Simulation summary

With r2SCAN+rVV10, we obtain for chalcopyrite MgSnAs2 a mass density of 4.44 g/cm3, a ΔE vs. competing phases of -24 meV atom⁻¹ and an E_coh per atom of 3.25 eV/atom.
Calculations on In1 Nb1 O8 Te2 (Pca21) with DFT (r2SCAN) yield a mass density of 6.10 g/cm3, a ΔE vs. competing phases of -7 meV atom⁻¹ and an E_coh per atom of 4.80 eV/atom.
With r2SCAN+rVV10, we obtain for Bi1 In1 O3 (Pna21) a mass density of 8.85 g/cm3, a ΔE vs. competing phases of 20 meV atom⁻¹ and an E_coh per atom of 4.33 eV/atom.
With r2SCAN+rVV10, we obtain for C2 Ge2 La5 (Pbam) a mass density of 6.30 g/cm3, a ΔE vs. competing phases of -26 meV atom⁻¹, an E_coh per atom of 5.63 eV/atom and a D(EF) of 0.17 per eV per atom.
With DFT (r2SCAN), we obtain for Hg2 K1 Pd3 (P6/mmm) a mass density of 9.92 g/cm3, a ΔE vs. competing phases of -10 meV atom⁻¹, an E_coh per atom of 2.62 eV/atom and a D(EF) of 0.25 per eV per atom.
With DFT (r2SCAN), we obtain for Y5Zn2Bi (I4/mcm) a mass density of 6.06 g/cm3, a ΔE vs. competing phases of -11 meV atom⁻¹, an E_coh per atom of 3.74 eV/atom and a D(EF) of 0.63 per eV per atom.
With DFT (r2SCAN), we obtain for SrCaTi2O6 (Cmcm) a mass density of 4.59 g/cm3, a ΔE vs. competing phases of 15 meV atom⁻¹ and an E_coh per atom of 6.46 eV/atom.
With DFT (r2SCAN), we obtain for LaNbN2 (P4/nmm) a mass density of 6.92 g/cm3, a ΔE vs. competing phases of 205 meV atom⁻¹, an E_coh per atom of 6.24 eV/atom and a D(EF) of 0.38 per eV per atom.